PBEsol+DMFT predicts that HfCoGe (Pnma) has a theoretical energy gap of 0.00 eV.

MACE-MPA-0 (machine-learned potential) predicts that ordered In0.6Al0.4As0.4Sb0.6 (R3m) has a cell volume per atom of 30.9 Å3/atom.

r²SCAN+D3(BJ) predicts that C4H8N3O4P (P1) (at 1.5 GPa) (remark: doubtful) has an electron effective mass m* of 2.50 m₀.

r²SCAN predicts that Cu2 Ir1 Ni1 (C2/m) has a density of states N(E) averaged over approximately EF ± 0.2 eV of 0.900 states/eV per atom and an average Fermi velocity of 3.050 10⁵ m/s.

mBEEF predicts that La3SnN2 (I4/mmm) has a cell volume per atom of 24.3 Å3/atom.

GGA-PBEsol gives Ti4NbCo5 (P4/mmm) (at 12 GPa) (remark: doubtful) a net spin moment of 0.16 μB per atom.

HSE predicts that ordered Sn0.4Ge0.6Se0.4Te0.6 (Imm2) (+3% strain along [001], no Poisson relaxation) has a theoretical energy gap of 0.29 eV.

HSE predicts that Ce1 Cu1 Hf2 N4 (Cmcm) (ε_biax = +0.8% in the (001) plane) has a theoretical energy gap of 0.00 eV.

GGA-PBEsol predicts that Cl6 In1 K1 Zn1 (P312) has a bulk modulus K of 20 GPa.

r²SCAN0 gives Ga7AlS8 (P3m1) (+2% biaxial strain in the (0001) plane) a theoretical energy gap of 2.99 eV.

HSE gives Tl2RbAsF6 (Fm-3m) (on the lattice of Cs2RbAsF6) a strong-absorption onset (α = 10 μm⁻¹) of 6.534 eV, a reflectance at 589 nm of 6.060 %, an optical constant n at 589 nm of 1.653, an optical extinction coefficient at a wavelength of 589 nm of 0.000, an optical constant n at 193 nm of 2.275 and an optical extinction coefficient at a wavelength of 193 nm of 0.077.

mBEEF gives F6 In1 Ir1 (R-3) an electron effective mass m* of 1.55 m₀.